V₂AlB₆ [P6/mmm, #191] by DFT-r2SCAN => shear modulus 209 GPa, Young's modulus 496 GPa
TmNi2Be3 [P6/mmm] by DFT-PBE => volume 12.1 Å³ per atom
Ca₃NTe [Pm3̄m, #221] by DFT-PBE => density 3.74 g/cm³, energy above competing phases 91 meV/atom, cohesive energy 3.71 eV/atom, states at Fermi level 0.38 per eV per atom
Ti2WRu4Si [P4/mmm] by DFT-r2SCAN => bulk modulus 268 GPa